Simulation summary

N2O adsorbed on Co(0001) by rev-vdW-DF2 (remark: some starts fell apart, so it may be short-lived) -> shortest bond from adsorbate N to surface Co 1.86 Å, shortest bond from adsorbate O to surface Co 1.91 Å, N-N bond length within the adsorbate 1.32 Å, N-O bond length within the adsorbate 1.38 Å